With hybrid DFT (HSE06), we obtain for CdZn7Se8 (F-43m, cubic) a magnetic moment per atom of 0.00 μ_B/atom.
With DFT (r2SCAN), we obtain for Sc2Ir (Fd-3m, cubic) a magnetic moment per atom of 0.00 μ_B/atom.
Calculations on hexagonal zinc telluride (P6_3mc, hexagonal) with DFT (r2SCAN) yield a magnetic moment per atom of 0.00 μ_B/atom.
Calculations on LiMo8O12(PO4)8 (P-1, triclinic) with r²SCAN+U (remark: the magnetic order is undecided) yield a magnetic moment per atom of 0.02 μ_B/atom.
Calculations on UNi2Ge2 (I4/mmm, tetragonal) with DFT (r2SCAN) yield a magnetic moment per atom of 0.00 μ_B/atom.
With DFT (r2SCAN), we obtain for Fe3CoGa (Cm, monoclinic) a magnetic moment per atom of 1.91 μ_B/atom.
Calculations on pyrite-type magnesium ditelluride with r²SCAN+rVV10 yield a magnetic moment per atom of 0.00 μ_B/atom.
Calculations on TmMn6Ga2Sn4 (P6/mmm) with DFT (r2SCAN) (remark: 4f moments left out) yield a magnetic moment per atom of 0.00 μ_B/atom.